Crystal  Symmetry  Functional  Remark  Magnetic moment [Bohr magnetons per atom]
RhFe3Y2Ge4  Ibam  r2SCAN meta-GGA  the magnetic order is undecided  0.00